Hg5Se2Te3 (R3m, No. 160) was studied in Stillinger-Weber (force field) (remark: without LO-TO splitting), where its highest optical phonon frequency at Γ equals 206 cm^-1.